DFT results

Formula & Space group & Method & Remark & Formation energy per atom [eV/atom] \\
\hline
Sr-Cu-Zn compound Sr2CuZn & Amm2, no. 38 & DFT-HSE06 & doubtful: it includes the strain energy of another functional's geometry & -0.10 \\
ordered Zn0.25Cd0.75P2 & P1, no. 1 & SevenNet-0 (machine-learned potential) & - & -0.18 \\
AlB3P2Bi2 & Cmm2 & PET-OMat-S (machine-learned potential) & - & 0.41 \\
Mn3Ga & Fm-3m & DFT-r2SCAN & - & -0.18 \\
IrPS & Pmn21 & r2SCAN-L & - & -0.77 \\
potassium niobium ruthenium oxide K2NbRuO6 & Fm-3m, no. 225 & BLYP & doubtful: it includes the strain energy of another functional's geometry & -2.02 \\
Pd-Pt-Al compound PdPt3Al8 & Pm-3m, no. 221 & DFT-HSE06 & doubtful: it includes the strain energy of another functional's geometry & -0.94 \\
Ba2O5I & C2, no. 5 & RPA@r2SCAN & - & -1.77 \\
HfZrRh6 & P4/mmm & PET-OMat-S (machine-learned potential) & - & -0.72 \\
Li2SrSiS4 & I-42m, no. 121 & PET-MAD-S 1.6 (machine-learned potential) & - & -1.61 \\
lithium barium phosphide LiBaP & P4/nmm, no. 129 & DFT-PBEsol & - & -0.96 \\
Ir-Al compound IrAl5 & Pmmm, no. 47 & PET-OMat-S (machine-learned potential) & - & -0.30 \\